OH-terminated α-cristobalite SiO2(101) with 4.9 single Si-OH groups per nm², band of the bend of OH bonded to Al and Si (one mode per cell) at the reacting site before the step Al-O-H* + HfCl4 → Al-O-HfCl3* + HCl (earlier: AlMe3 monomer binds at O-H and loses Me as CH4, then H2O replaces the grafted group's Me with OH, releasing CH4 (twice)), 1.6 nm² per periodic cell / r²SCAN+rVV10 (remark: such values missed their lab check in r2SCAN+rVV10) / harmonic wavenumber: 1146 cm-1